According to HSE06, a (010)-oriented BaMg2O7Ti2 surface in #44 (outermost layer BaO, subsurface TiO2, from the bulk band edges) has an electron affinity χ of 0.2 eV. At the HSE06 level, the (10-14) surface of Ba6Y2W3O18 in R-3m (ending in Ba over O, from the bulk band edges) shows an electron affinity χ of 1.3 eV. At the r2SCAN level, a (114)-oriented Nd4O7Pd surface in #2 (outermost layer O, subsurface Nd4PdO5, from the bulk band edges) (remark: 4f levels left out) shows an electron affinity χ of 3.0 eV. According to r2SCAN, a (100)-oriented ordered Mg0.125Zn0.875Se surface in #216 (outermost layer half a plane of Zn, subsurface 4 Se, from the bulk band edges) has an electron affinity χ of 3.8 eV. At the HSE06 level, a (201)-oriented Ba4F4Ga2MnS6 surface in #64 (outermost layer S, subsurface Ba, from the bulk band edges) shows an electron affinity χ of 1.2 eV. According to r2SCAN, a (010)-oriented silver zinc phosphate surface in #14 (outermost layer ZnO2, subsurface O, from the bulk band edges) has an electron affinity χ of 4.3 eV. According to HSE06, the (010) surface of BaCuO2 in Cmcm (ending in Ba over 2 O, from the bulk band edges) has an electron affinity χ of 0.7 eV. At the HSE06 level, a (10-11)-oriented As4Ca3Cu2Zn2 surface in #164 (outermost layer Ca (out of CaAs), subsurface Cu, As (out of CaAs) and As, from the bulk band edges) shows an electron affinity χ of 1.7 eV. According to r2SCAN, a (10-10)-oriented Ba3O9TiWZn surface in #186 (outermost layer half a plane of Ba2Zn2, subsurface O, from the bulk band edges) has an electron affinity χ of 1.4 eV. According to r2SCAN, a (10-2)-oriented GdO9Ta3 surface in #11 (outermost layer 2 O, subsurface 2 O and O, from the bulk band edges) has an electron affinity χ of 4.0 eV. According to r2SCAN, a (10-11)-oriented IrO12Y6 surface in #148 (outermost layer O, subsurface O and Y, from the bulk band edges) has an electron affinity χ of 5.0 eV. According to HSE06, the (010) surface of Sr2Sc2(B2O5)(BO3)2 in P-1 (ending in O over SrO, from the bulk band edges) has an electron affinity χ of 0.8 eV.